Within harmonic transition-state theory on optB88-vdW//rev-vdW-DF2, the reaction Mo(C6H6)2* → Mo(cyclo[CCHCHCHCHCH])(C6H6)* + H* on Mo(321) precovered with 10.8 H per nm² (lateral cell area: 1.67 nm²) (remark: the same calculation in rev-vdW-DF2 missed its lab check on clean surfaces' barriers; an adsorbate's ring lies on the surface, and has nearly left its metal; may be too fast, as any rise to the separated fragments isn't counted) is found to have a decadic logarithm of the forward rate coefficient in s⁻¹ at 200 °C of 6.4, a decadic logarithm of the forward rate coefficient in s⁻¹ at 300 °C of 7.5 and a decadic logarithm of the forward rate coefficient in s⁻¹ at 400 °C of 8.3. Within harmonic transition-state theory on optB88-vdW//rev-vdW-DF2, the reaction Pt(CH3)3(Cp)* → Pt(cyclo[CCHCHCHCH])(CH3)3* + H* on Pt(111) (remark: the same calculation in rev-vdW-DF2 missed its lab check on barriers; the barrier may be too low, as DFT didn't follow the whole path) is found to have a decadic logarithm of the forward rate coefficient in s⁻¹ at 200 °C of 8.5, a decadic logarithm of the forward rate coefficient in s⁻¹ at 300 °C of 9.3, a decadic logarithm of the forward rate coefficient in s⁻¹ at 400 °C of 9.8 and a log10 γ at 300 °C, γ = reaction probability per gas-surface collision of 0.0. Within harmonic transition-state theory on r²SCAN+rVV10//rev-vdW-DF2, the reaction Rh(cyclo[CH2CH2CHCHCH2CHCHCH])(acac)* → Rh(acac)* + cyclo[CH2CH2CHCHCH2CHCHCH]* on Rh(100) (acac: acetylacetonate) (remark: the same calculation in rev-vdW-DF2 missed its lab check on barriers; only an estimate, as no saddle converged) is found to have a decadic logarithm of the forward rate coefficient in s⁻¹ at 200 °C of 0.4, a decadic logarithm of the forward rate coefficient in s⁻¹ at 300 °C of 2.8, a decadic logarithm of the forward rate coefficient in s⁻¹ at 400 °C of 4.4 and a log10 of the reverse rate constant in s⁻¹ at 300 °C, per site at unit coverages of -0.7. Within harmonic transition-state theory on optB88-vdW//rev-vdW-DF2, the reaction AlH2(hfac)* → AlH2* + hfac* on Al/Cu-terminated η2-CuAl(001) (axes b < c < a) (hfac: hexafluoroacetylacetonate) (remark: the same calculation in rev-vdW-DF2 missed its lab check on barriers; only an estimate, as no saddle converged) is found to have a decadic logarithm of the forward rate coefficient in s⁻¹ at 200 °C of 0.5, a decadic logarithm of the forward rate coefficient in s⁻¹ at 300 °C of 2.8, a decadic logarithm of the forward rate coefficient in s⁻¹ at 400 °C of 4.4, a log10 of the reverse rate constant in s⁻¹ at 300 °C, per site at unit coverages of 9.0 and a log10 γ at 300 °C, γ = reaction probability per gas-surface collision of 0.0. Within harmonic transition-state theory on optB88-vdW//rev-vdW-DF2, the reaction Ru(Me-amd)2(CO)2* + H* → Ru(Me-amd)(CO)2* + HMe-amd* on Ru(0001) precovered with 10.1 H per nm² (1.59 nm² cell, HMe-amd: N,N'-dimethylacetamidine, Me-amd: N,N'-dimethylacetamidinate) (remark: the same calculation in rev-vdW-DF2 missed its lab check on clean surfaces' barriers; the search may have missed a lower arrangement of the layer; the barrier may be too low, as DFT didn't follow the whole path; may be too fast, as any rise to the separated fragments isn't counted) is found to have a log10(k_f/s⁻¹) at 200 °C, per site at unit coverages of 1.1, a log10(k_f/s⁻¹) at 300 °C, per site at unit coverages of 3.6 and a log10(k_f/s⁻¹) at 400 °C, per site at unit coverages of 5.4. the reaction Ni(dmap)* + H* → Ni* + Hdmap* on Ni/Si-terminated NiSi(010) (axes b < a < c) (Hdmap: 1-dimethylamino-2-propanol, dmap: 1-dimethylamino-2-propoxide) was studied in harmonic transition-state theory on r²SCAN+rVV10//rev-vdW-DF2 (remark: the same calculation in rev-vdW-DF2 missed its lab check on barriers; only an estimate, as no saddle converged), where its log10(k_f/s⁻¹) at 200 °C, per site at unit coverages equals -8.5, its log10(k_f/s⁻¹) at 300 °C, per site at unit coverages equals -4.6, its log10(k_f/s⁻¹) at 400 °C, per site at unit coverages equals -1.9 and its log10 of the reverse rate constant in s⁻¹ at 300 °C, per site at unit coverages equals 10.9. *AlH(CH₃) → *Al(CH₃) + *H on NiAl(100) (Al-terminated) was studied in harmonic transition-state theory on r²SCAN+rVV10//rev-vdW-DF2 (remark: the same calculation in rev-vdW-DF2 missed its lab check on barriers), where its decadic logarithm of the forward rate coefficient in s⁻¹ at 200 °C equals 8.7, its decadic logarithm of the forward rate coefficient in s⁻¹ at 300 °C equals 9.5, its decadic logarithm of the forward rate coefficient in s⁻¹ at 400 °C equals 10.1 and its log10 of the reverse rate constant in s⁻¹ at 300 °C, per site at unit coverages equals 7.1. Within harmonic transition-state theory on rev-vdW-DF2, Al(CH₃)₂Cl* → Al(CH₃)Cl* + CH₃* on Cl-precovered (5.9 nm⁻²) Al/Rh-terminated RhAl(110) (lateral cell area: 1.01 nm²) (remark: this method missed its lab check on clean surfaces' barriers; the layer rearranges into a higher form than its reference, and a lower one may exist; an adsorbed state may be short-lived; the barrier may be too high, as the path starts above the reactants' lowest state; may be too fast, as any rise to the separated fragments isn't counted) is found to have a decadic logarithm of the forward rate coefficient in s⁻¹ at 200 °C of 9.7, a decadic logarithm of the forward rate coefficient in s⁻¹ at 300 °C of 10.4 and a decadic logarithm of the forward rate coefficient in s⁻¹ at 400 °C of 10.8. dissociation of adsorbed Mo(C₆H₆)₂ into adsorbed Mo(C₆H₆) and C₆H₆ on the Si-terminated (112) surface of tetragonal MoSi₂ carrying 6.1 Cl atoms per nm² (lateral cell area: 1.65 nm²) was studied in harmonic transition-state theory on RPBE//rev-vdW-DF2 (remark: the surface itself rearranges; includes a transfer of charge that depends on the cell, and is probably overstated; the barrier may be too high, as the path starts above the reactants' lowest state; the layer rearranges into a higher form than its reference, and a lower one may exist; the search may have missed a lower arrangement of the layer; may include a further rebuilding of the surface; only an estimate, as no saddle converged; may be too fast, as any rise to the separated fragments isn't counted), where its decadic logarithm of the forward rate coefficient in s⁻¹ at 200 °C equals -28.5, its decadic logarithm of the forward rate coefficient in s⁻¹ at 300 °C equals -21.4 and its decadic logarithm of the forward rate coefficient in s⁻¹ at 400 °C equals -16.3. the reaction Al(CH3)3I* → Al(CH3)3* + I* on Al/Cu-terminated θ-CuAl2(101) was studied in harmonic transition-state theory on rev-vdW-DF2 (remark: this method missed its lab check on barriers; only an estimate, as no saddle converged), where its decadic logarithm of the forward rate coefficient in s⁻¹ at 200 °C equals 11.8, its decadic logarithm of the forward rate coefficient in s⁻¹ at 300 °C equals 12.0, its decadic logarithm of the forward rate coefficient in s⁻¹ at 400 °C equals 12.1 and its log10 of the reverse rate constant in s⁻¹ at 300 °C, per site at unit coverages equals 9.1. Within harmonic transition-state theory on RPBE//rev-vdW-DF2, SiH₃CH₃(ads) → CH₃(ads) + SiH₃(ads) on Si-terminated TiSi₂(111) (C54 phase) precovered with 4.4×10¹⁴ CH₃CH(CH₃)O per cm² (lateral cell area: 1.36 nm²) (remark: the surface itself rearranges; the layer rearranges into a lower form than its reference; an adsorbed state may be short-lived; the layer has a lower arrangement that the search missed; counts from the reactant's rearranged layer; the top may be too high, as its layer is in a higher form than the reactant's; the search may have missed a lower arrangement of the layer; the reactant is unbound in this method, so this means little) is found to have a decadic logarithm of the forward rate coefficient in s⁻¹ at 200 °C of -17.1, a decadic logarithm of the forward rate coefficient in s⁻¹ at 300 °C of -12.6 and a decadic logarithm of the forward rate coefficient in s⁻¹ at 400 °C of -9.4. the reaction CoCp(CO)2* → Co(cyclo[CCHCHCHCH])(CO)2* + H* on Si-terminated CoSi2(111) precovered with 2.0 (Cp) per nm² (1.49 nm² cell) was studied in harmonic transition-state theory on rev-vdW-DF2 (remark: this method missed its lab check on clean surfaces' barriers; the layer rearranges into a higher form than its reference, and a lower one may exist; the search may have missed a lower arrangement of the layer; may be too fast, as any rise to the separated fragments isn't counted), where its decadic logarithm of the forward rate coefficient in s⁻¹ at 200 °C equals 3.1, its decadic logarithm of the forward rate coefficient in s⁻¹ at 300 °C equals 4.8, its decadic logarithm of the forward rate coefficient in s⁻¹ at 400 °C equals 6.0 and its log10 of the reactive uptake coefficient at 300 °C, excluding site blocking by the layer equals -3.6. Within harmonic transition-state theory on rev-vdW-DF2, the elementary step CHC(O)CCHO* + O* → CC(O)CCHO* + OH* on Ir(100) (remark: this method missed its lab check on barriers; a lower minimum lies just before the saddle) is found to have a log10(k_f/s⁻¹) at 200 °C, per site at unit coverages of 6.7, a log10(k_f/s⁻¹) at 300 °C, per site at unit coverages of 7.8 and a log10(k_f/s⁻¹) at 400 °C, per site at unit coverages of 8.5. the reaction Ta(CH3)3(NH)Cl2* + H* → Ta(CH3)2(NH)Cl2* + CH4* on N-terminated ε-TaN(10-11) was studied in harmonic transition-state theory on RPBE//rev-vdW-DF2 (remark: the path may rise further; a lower path, on which other bonds change too, may exist; only an estimate, as no saddle converged), where its log10(k_f/s⁻¹) at 200 °C, per site at unit coverages equals -2.2, its log10(k_f/s⁻¹) at 300 °C, per site at unit coverages equals 0.7, its log10(k_f/s⁻¹) at 400 °C, per site at unit coverages equals 2.7 and its log10 of the reverse rate constant in s⁻¹ at 300 °C, per site at unit coverages equals -10.8. the reaction Si3H8* → SiH3SiH2SiH2* + H* on Si-terminated TaSi2(10-12) precovered with 11.8 Si per nm² (1.53 nm² cell) was studied in harmonic transition-state theory on optB88-vdW//rev-vdW-DF2 (remark: the same calculation in rev-vdW-DF2 missed its lab check on clean surfaces' barriers), where its decadic logarithm of the forward rate coefficient in s⁻¹ at 200 °C equals 6.3, its decadic logarithm of the forward rate coefficient in s⁻¹ at 300 °C equals 7.3, its decadic logarithm of the forward rate coefficient in s⁻¹ at 400 °C equals 8.0, its log10 of the reverse rate constant in s⁻¹ at 300 °C, per site at unit coverages equals -1.7 and its log10 γ at 300 °C, γ = reaction probability per gas-surface collision equals -2.9. Within harmonic transition-state theory on r²SCAN+rVV10//rev-vdW-DF2, the surface reaction CH₃CH₂CH₂CH_ads → CH₃CH₂CH₂C_ads + H_ads on RuAl(110), Al/Ru termination (remark: the same calculation in rev-vdW-DF2 missed its lab check on barriers; no saddle was found on the path; the slab's lower magnetic state isn't used) is found to have a decadic logarithm of the forward rate coefficient in s⁻¹ at 200 °C of 11.5, a decadic logarithm of the forward rate coefficient in s⁻¹ at 300 °C of 12.0, a decadic logarithm of the forward rate coefficient in s⁻¹ at 400 °C of 12.3 and a log10 of the reverse rate constant in s⁻¹ at 300 °C, per site at unit coverages of 3.1. Within harmonic transition-state theory on r²SCAN+rVV10//rev-vdW-DF2, the surface reaction Al(C₂H₅)₃Cl* + ZrCl₃* → Al(C₂H₅)₂Cl* + Zr(C₂H₅)Cl₃* on an Al-terminated (110) slab of D0_23 ZrAl₃ (remark: the same calculation in rev-vdW-DF2 missed its lab check on barriers; the saddle is only one stage's, and another may be higher; DFT didn't follow the whole path) is found to have a log10(k_f/s⁻¹) at 200 °C, per site at unit coverages of 8.4, a log10(k_f/s⁻¹) at 300 °C, per site at unit coverages of 9.0, a log10(k_f/s⁻¹) at 400 °C, per site at unit coverages of 9.4 and a log10 of the reverse rate constant in s⁻¹ at 300 °C, per site at unit coverages of -0.4. Within harmonic transition-state theory on optB88-vdW//rev-vdW-DF2, CH₄* dissociation into CH₃* and H* on Si-terminated NbSi₂(101̄2) with 3.9 preadsorbed Cl atoms per nm² (lateral cell area: 1.53 nm²) (remark: the same calculation in rev-vdW-DF2 missed its lab check on clean surfaces' barriers) is found to have a decadic logarithm of the forward rate coefficient in s⁻¹ at 200 °C of -4.3, a decadic logarithm of the forward rate coefficient in s⁻¹ at 300 °C of -1.9, a decadic logarithm of the forward rate coefficient in s⁻¹ at 400 °C of -0.1, a log10 of the reverse rate constant in s⁻¹ at 300 °C, per site at unit coverages of -1.3 and a log10 of the reactive uptake coefficient at 300 °C, excluding site blocking by the layer of -12.8. the reaction SiHI2* → SiI2* + H* on Si-terminated HfSi(210) (axes b < c < a) was studied in harmonic transition-state theory on rev-vdW-DF2 (remark: this method missed its lab check on barriers; an adsorbate has partly split), where its decadic logarithm of the forward rate coefficient in s⁻¹ at 200 °C equals 8.9, its decadic logarithm of the forward rate coefficient in s⁻¹ at 300 °C equals 9.7 and its decadic logarithm of the forward rate coefficient in s⁻¹ at 400 °C equals 10.3. Within harmonic transition-state theory on optB88-vdW//rev-vdW-DF2, Si₃H₈* + Cl* → SiH₃SiH₂SiH₂* + HCl* on Co/Si-terminated CoSi(100) with 8.5 Cl/nm² precoverage (lateral cell area: 1.17 nm²) (remark: the same calculation in rev-vdW-DF2 missed its lab check on clean surfaces' barriers; the surface itself rearranges; it may split as it lands; the layer rearranges into a higher form than its reference, and a lower one may exist; the barrier may be too high, as the path starts above the reactants' lowest state) is found to have a log10(k_f/s⁻¹) at 200 °C, per site at unit coverages of -12.1, a log10(k_f/s⁻¹) at 300 °C, per site at unit coverages of -8.0 and a log10(k_f/s⁻¹) at 400 °C, per site at unit coverages of -5.2. the reaction SiH2Cl2* → SiHCl2* + H* on Si-terminated PtSi(011) (axes b < a < c) precovered with 4.4 PF3 per nm² (1.58 nm² cell) was studied in harmonic transition-state theory on optB88-vdW//rev-vdW-DF2 (remark: the same calculation in rev-vdW-DF2 missed its lab check on clean surfaces' barriers; the layer has a lower arrangement that the search missed; the barrier may be too high, as the path starts above the reactants' lowest state; the layer rearranges into a higher form than its reference, and a lower one may exist; the search may have missed a lower arrangement of the layer), where its decadic logarithm of the forward rate coefficient in s⁻¹ at 200 °C equals 2.6, its decadic logarithm of the forward rate coefficient in s⁻¹ at 300 °C equals 4.2, its decadic logarithm of the forward rate coefficient in s⁻¹ at 400 °C equals 5.3 and its log10 of the reactive uptake coefficient at 300 °C, excluding site blocking by the layer equals -8.7. the elementary step CH₃NC(CH₃)O* + O* → CH₃C(O)NCH₂* + OH* on Co(0001) was studied in harmonic transition-state theory on r²SCAN+rVV10//rev-vdW-DF2 (remark: the same calculation in rev-vdW-DF2 missed its lab check on barriers), where its log10(k_f/s⁻¹) at 200 °C, per site at unit coverages equals 2.0, its log10(k_f/s⁻¹) at 300 °C, per site at unit coverages equals 3.9, its log10(k_f/s⁻¹) at 400 °C, per site at unit coverages equals 5.2 and its log10 of the reverse rate constant in s⁻¹ at 300 °C, per site at unit coverages equals 6.4. Within harmonic transition-state theory on r²SCAN+rVV10//rev-vdW-DF2, the reaction NiCp2* + H* → Ni(Cp)* + CpH* on Ni(111) (remark: the same calculation in rev-vdW-DF2 missed its lab check on barriers; its magnetic state may differ from rev-vdW-DF2's; the path may rise further; only an estimate, as no saddle converged) is found to have a log10(k_f/s⁻¹) at 200 °C, per site at unit coverages of 6.2, a log10(k_f/s⁻¹) at 300 °C, per site at unit coverages of 7.2, a log10(k_f/s⁻¹) at 400 °C, per site at unit coverages of 7.9 and a log10 of the reverse rate constant in s⁻¹ at 300 °C, per site at unit coverages of -0.5.